{"compound": "NbPt2 (101) surface", "space_group": "Immm", "method": "learned potential, on a structure that it relaxed and DFT didn't", "adsorption energy of NH3 predicted by a machine-learned interatomic potential on its own optimized structure, with no DFT optimization [eV]": -1.41}